Simulation summary

Q: What does HSE06+D3 give for CO2 (P42/mnm) (at 4 GPa)?
A: The ΔV/V0 is -21.78 %.

Q: What does r2SCAN meta-GGA give for W5Al2C3 (R-3m) (at 15 GPa)?
A: The ΔV/V0 is -5.284 %.

Q: What does r2SCAN meta-GGA give for Ga7NP3As3 (R3m) (at 4.5 GPa)?
A: The ΔV/V0 is -4.639 %.

Task: estimate the HSE06+D3 result for BI3 (P6_3/m) (at 6 GPa).
Answer: ΔV/V0 -34.73 %

Task: estimate the r2SCAN meta-GGA result for ScPt2Cd (P4/mmm) (at 10 GPa).
Answer: ΔV/V0 -5.476 %

Q: What does r2SCAN meta-GGA give for Au2AgSn4 (R-3m) (at 6 GPa)?
A: The ΔV/V0 is -6.447 %.

Q: What does r2SCAN meta-GGA give for Ta8Ru3Zn (P4/mmm) (at 12 GPa)?
A: The ΔV/V0 is -4.625 %.

Task: estimate the HSE06+D3 result for C3H12GaN (R3m) (at 8 GPa).
Answer: ΔV/V0 -27.37 %